{"formula": "β-Ga2O3", "case": "selenium-on-oxygen substitution, charge state 0, at the O site coordinated by 3 Ga at 1.84–1.94 Å", "xc": "r2SCAN", "Bader charge of Ga (one atom 2.3 Å from the defect's centre) [e]": 1.73, "Bader charge of Ga (mean over 2 atoms 2.4 Å from the defect's centre) [e]": 1.86, "Bader charge of O (mean over 2 atoms 2.8 Å from the defect's centre) [e]": -1.30, "Bader charge of O (mean over 3 atoms 2.9 Å from the defect's centre) [e]": -1.31, "Bader charge of Ga (mean over 2 atoms 2.9 Å from the defect's centre) [e]": 1.90, "Bader charge of O (one atom 3.1 Å from the defect's centre) [e]": -1.30}
{"formula": "InGaZnO4", "sg": "P2/m", "case": "gallium–vacancy complex (Ga_Zn–V_Zn), Ga and Zn ordered in rows, charge -1, atom: Ga with 5 O at 1.88 to 2.03 Å, part of the defect", "xc": "r2SCAN", "Bader charge of Ga (ground state) [e]": 1.94, "change in the Bader charge of Ga (from the perfect crystal) [e]": 0.01}
{"formula": "GaAs", "case": "oxygen–hydrogen complex (O_As–H_i), charge state +2", "xc": "r2SCAN", "Bader charge of Ga (mean over 2 atoms 2.2 Å from the defect's centre) [e]": 0.87, "Bader charge of Ga (one atom 3.0 Å from the defect's centre) [e]": 0.60, "Bader charge of As (mean over 2 atoms 3.3 Å from the defect's centre) [e]": -0.67, "Bader charge of As (one atom 3.4 Å from the defect's centre) [e]": -0.68, "Bader charge of Ga (one atom 3.8 Å from the defect's centre) [e]": 0.64, "Bader charge of Ga (one atom 3.9 Å from the defect's centre) [e]": 0.67}
{"formula": "CuAu-I ordered InGaAs2", "sg": "P-4m2", "case": "vacancy of As, In and Ga in alternate (001) planes (the real alloy is mostly random), charge +1, atom: Ga with 3 As at 2.40 to 2.41 Å, 3.0 Å from the defect", "xc": "r2SCAN", "remark": "the vacancy's electrons may be shared out unevenly", "Bader charge of Ga (ground state) [e]": 0.61, "change in the Bader charge of Ga (from the perfect crystal) [e]": -0.07}
{"formula": "NiAl", "sg": "Pm-3m", "case": "gallium-on-nickel substitution", "xc": "r2SCAN", "Bader charge of Ga [e]": -1.25, "magnetic moment of Ga [μB]": 0.0, "relaxation volume [Å³]": 6.4, "shortest Ga-Al distance [Å]": 2.58, "shortest Ga-Ni distance [Å]": 2.84}
{"formula": "adsorbate-free Ir(111)", "case": "Ga atom (bonded to 3 C) of intact adsorbed GaMe3, adsorbed at an areal density of 0.98/nm²", "xc": "r2SCAN on r2SCAN+rVV10 geometries", "remark": "at best metastable, as a reacted form is lower", "Bader charge of Ga (ground state) [e]": 1.25}
{"formula": "GaN", "case": "fluorine at an interstitial site, charge state -1", "xc": "r2SCAN", "Bader charge of Ga (mean over 3 atoms 2.0 Å from the defect's centre) [e]": 1.69, "Bader charge of N (mean over 3 atoms 2.3 Å from the defect's centre) [e]": -1.58, "Bader charge of N (mean over 3 atoms 2.4 Å from the defect's centre) [e]": -1.61, "Bader charge of Ga (mean over 3 atoms 2.6 Å from the defect's centre) [e]": 1.61, "Bader charge of Ga (mean over 3 atoms 3.8 Å from the defect's centre) [e]": 1.61}
{"formula": "Ga on Ta's site in amorphous Ta2N", "case": "mean over sites", "xc": "r2SCAN", "remark": "a learned potential made the glass", "Bader charge of Ga [e]": 0.23, "Bader volume of Ga [Å³]": 13.9, "magnetic moment of Ga [μB]": 0.0, "distance from Ga to its nearest atom [Å]": 2.11}